Simulation summary

- Cu2SO4 (space group Fddd), temperature: 300: Boltzmann equation in r²SCAN+U mean relative phonon linewidth at 300 K (BTE, r2SCAN+U) 18.34 %
- Tl3Cu2V2O8 (space group P-1), temperature: 300: Boltzmann equation in r²SCAN+U mean relative phonon linewidth at 300 K (BTE, r2SCAN+U) 18.9 %
- CsNiO2 (space group C2/m), temperature: 300: Boltzmann equation in r²SCAN+U mean relative phonon linewidth at 300 K (BTE, r2SCAN+U) 4.89 %, proportion of κ_lat due to intermode phonon tunnelling at 300 K (Boltzmann transport, r²SCAN+U) 3.98 %
- Mg3VO4 (space group Pm-3m), temperature: 300: Boltzmann equation in r²SCAN+U mean relative phonon linewidth at 300 K (BTE, r2SCAN+U) 0.69 %, proportion of κ_lat due to intermode phonon tunnelling at 300 K (Boltzmann transport, r²SCAN+U) 1.32 %
- NiMn(BO3)2 (space group R-3), temperature: 300: Boltzmann equation in r²SCAN+U mean relative phonon linewidth at 300 K (BTE, r2SCAN+U) 0.80 %, proportion of κ_lat due to intermode phonon tunnelling at 300 K (Boltzmann transport, r²SCAN+U) 1.00 %